Simulation summary

VSe (P63/mmc), +2% uniaxial strain along [0001]; r²SCAN (remark: not the ground state; without LO-TO splitting); highest phonon wavenumber at q = 0 (without LO–TO splitting) 245 cm⁻¹
InY4Ga3 (P4/mmm); MS2 (remark: doubtful: it includes the strain energy of another functional's geometry); formation energy -0.62 eV/atom
AlB2-type NbB<sub>2</sub>, (10-10)-plane biaxial strain: +1.6%; PBEsol+SOC; lowest optical phonon frequency at Γ (imaginary shown as negative) 396.7 cm⁻¹
InB2AlSb4 (R3m); HISS; calculated E<sub>g</sub> 0.00 eV